Crystal, Symmetry, Case, Theory, Remark, Result
AuInPdZr, F-43m, +1% biaxial strain in the (111) plane, MACE-MPA-0 (machine-learned potential), -, strain energy 2.341 meV per atom; average of the two in-plane principal stresses (tension taken as positive) 1.972 GPa
Ag2AuGa4Sr, I4/mmm, +1.2% uniaxial strain along [001], PET-OMat-S (machine-learned potential), doubtful: it relaxed to a cell whose proportions differ from the given one's by over 8%, strain energy 0.392 meV per atom; tension-positive uniaxial stress 0.480 GPa
BaPb3, R-3m, -0.8% biaxial strain in the (0001) plane, PET-OMat-S (machine-learned potential), -, strain energy 0.802 meV per atom; average of the two in-plane principal stresses (tension taken as positive) -0.479 GPa
Ce2CuRuSi2, P-4m2, -1.5% biaxial strain in the (001) plane, SevenNet-l3i5 (machine-learned potential), -, strain energy 3.866 meV per atom; average of the two in-plane principal stresses (tension taken as positive) -2.151 GPa
K2S7SeSn4, P1, +2% biaxial strain in the (010) plane, DFT-PBEsol, -, strain energy 2.580 meV per atom; average of the two in-plane principal stresses (tension taken as positive) 0.826 GPa
CoNi2Ga, P4/mmm, "-3% biaxial strain in the (001) plane, other dimensions held", SevenNet-l3i5 (machine-learned potential), -, strain energy 26.74 meV per atom; average of the two in-plane principal stresses (tension taken as positive) -13.50 GPa
C4H9N5, C2/c, -1% biaxial strain in the (001) plane, rVV10, -, strain energy 0.204 meV per atom; average of the two in-plane principal stresses (tension taken as positive) -0.406 GPa
Ba4SnGeBi4, Cm, +2.4% biaxial strain in the (010) plane, PET-OMat-S (machine-learned potential), -, strain energy 6.081 meV per atom; average of the two in-plane principal stresses (tension taken as positive) 1.002 GPa
Mo3S4Te4W, P-6m2, +0.75% shear strain between [11-20] and [1-100], rev-vdW-DF2, -, strain energy 0.004 meV per atom; tangential stress 0.207 GPa
AlLaO6Pt, P312, -2% biaxial strain in the (10-10) plane, MACE-MPA-0 (machine-learned potential), -, strain energy 5.985 meV per atom; average of the two in-plane principal stresses (tension taken as positive) -3.628 GPa
AgBaBiSr, F-43m, -2% biaxial strain in the (111) plane, DFT (LDA), -, strain energy 5.613 meV per atom; average of the two in-plane principal stresses (tension taken as positive) -1.366 GPa
PbSeSnTe, P4/nmm, +1.5% biaxial strain in the (001) plane, r2SCAN+rVV10, doubtful, strain energy 5.474 meV per atom
LaPdZn, Pnma, -1% uniaxial strain along [001], SevenNet-l3i5 (machine-learned potential), -, strain energy 0.246 meV per atom; tension-positive uniaxial stress -0.347 GPa
S7Sn3TeTi, P3m1, -1.2% uniaxial strain along [11-20], r2SCAN+rVV10, -, strain energy 1.183 meV per atom; tension-positive uniaxial stress -1.261 GPa
AsGaIn3Sb3, R3m, +1.6% biaxial strain in the (10-10) plane, DFT-PBEsol, -, strain energy 4.015 meV per atom; average of the two in-plane principal stresses (tension taken as positive) 1.316 GPa
chalcopyrite AgGaS2, I-42d, +2% uniaxial strain along [100], MACE-MPA-0+D3(BJ) (machine-learned potential), -, strain energy 0.729 meV per atom; tension-positive uniaxial stress 0.560 GPa
In8Al2P8BiSb, Pm, +2% biaxial strain in the (010) plane, PET-OMat-S (machine-learned potential), -, strain energy 7.489 meV per atom; average of the two in-plane principal stresses (tension taken as positive) 2.099 GPa
stannite CdCu2S4Sn, I-42m, -1% uniaxial strain along [100], MS0, -, strain energy 0.451 meV per atom; tension-positive uniaxial stress -0.456 GPa
Ge2IrPtSi2, R-3m, +1.2% biaxial strain in the (0001) plane, DFT-r2SCAN, doubtful, strain energy 2.413 meV per atom
CoNi5Pt2, I4/mmm, -0.75% uniaxial strain along [001], EAM (force field), -, strain energy 0.133 meV per atom; tension-positive uniaxial stress -0.477 GPa
β-MoSi2, P6222, "+1.6% biaxial strain in the (10-10) plane, other dimensions held", DFT-PBEsol, -, strain energy 11.22 meV per atom; average of the two in-plane principal stresses (tension taken as positive) 8.364 GPa
Ga4In3P3Sb4, R3m, +2.25% uniaxial strain along [0001], PET-MAD-S 1.6 (machine-learned potential), -, strain energy 4.189 meV per atom; tension-positive uniaxial stress 2.151 GPa
In9Ir2Sr, P6/mmm, +1.2% biaxial strain in the (11-20) plane, MACE-MPA-0 (machine-learned potential), -, strain energy 1.103 meV per atom; average of the two in-plane principal stresses (tension taken as positive) 0.580 GPa
GaN6Sc4Y, P2/m, "+4.5% uniaxial strain along [100], other dimensions held", DFT-PBEsol, -, strain energy 24.57 meV per atom; tension-positive uniaxial stress 14.84 GPa